1. CuMnGaS₃ (P1, No. 1), neutral antisite Cu on the S sublattice (Cu(S)) (next to 2 Cu, 1 Ga and 1 Mn), 36-atom cell: SOGGA net spin moment of the cell 0.999 μB, largest spin moment on one atom 3.986 μB
2. CrPd₁₄Te (P4/mmm, No. 123), neutral vacant Pd site (Vac(Pd)) (site 1 of 5), 32-atom cell: r2SCAN+rVV10 (remark: doubtful) net spin moment of the cell 4.53 μB
3. Ag2Al2S3Se (C2), Sb substituting for S (site 1 of 2), 1 in 12: DFT (PBEsol) (remark: doubtful) net spin moment of the cell 0.106 μB, largest spin moment on one atom 0.026 μB
4. InGa₇Se₅S₃ (P1, No. 1), substitutional Br impurity at the S site (Br(S)) (site 3 of 3), 1 in 6: r2SCAN+D3(BJ) net spin moment of the cell 1.001 μB, largest spin moment on one atom 0.132 μB
5. Ga₃AlP₃Sb (P3m1, No. 156), substitutional Ni impurity at the Al site (Ni(Al)) (next to 3 P and 1 Sb), 1 in 6: r2SCAN+rVV10 (remark: doubtful: the moment doesn't fit the electron count, so bands are partly filled on this k-mesh) net spin moment of the cell 1.75 μB, largest spin moment on one atom 1.050 μB
6. Ga5Al2As6Sb (R3m), neutral Ga vacancy (site 5 of 5), 42-atom cell: r2SCAN+D3(BJ) (remark: doubtful) net spin moment of the cell 0.933 μB, largest spin moment on one atom 0.222 μB
7. cobalt pyrophosphate (Co₂P₂O₇) (P2₁/c, No. 14), neutral vacant O site (Vac(O)) (site 4 of 4), 44-atom cell: AM05 (remark: not the ground state) net spin moment of the cell 24 μB, largest spin moment on one atom 2.636 μB
8. alpha-Ga₄GeO₈, substitutional P impurity at the O site (P(O)) (next to 1 Ga and 2 Ge), 1 in 24: DFT (PBEsol) net spin moment of the cell 1 μB, largest spin moment on one atom 0.407 μB